## clean W(110) surface versus an a-SiO2 surface with 4.1 OH groups per nm², initial uptake of HfCl4 after the inhibitor hexafluoroacetylacetone (enol) (100 Pa; a full layer wherever it stays), precursor at 10 Pa
transition-state theory on rev-vdW-DF2//r²SCAN+rVV10 (no better than guessing on published processes) results
remark: this method missed its lab check on sticking probabilities; first steps on ideal surfaces, not a film's selectivity; one patch of a glass that a learned potential made; the limits are for a further step that takes 1 s or no time; the slab has a lower form; this approach missed its lab check on selectivity; uptake on W(110) is rough
lower limit of log10 of the uptake rate on W(110) over that on SiO2 (150 °C): -3.8
lower limit of log10 of the uptake rate on W(110) over that on SiO2 (250 °C): -6.1
lower limit of log10 of the uptake rate on W(110) over that on SiO2 (350 °C): -7.3
upper limit of log10 of the uptake rate on W(110) over that on SiO2 (150 °C): 0.1
upper limit of log10 of the uptake rate on W(110) over that on SiO2 (250 °C): 0.4
upper limit of log10 of the uptake rate on W(110) over that on SiO2 (350 °C): 1.0